First-principles data

## CaPd2As2 (I4/mmm), compare: mixture
PBEsol results
PBEsol equilibrium volume: 18.55 A^3/atom
E_form at the PBEsol level: -0.767 eV per atom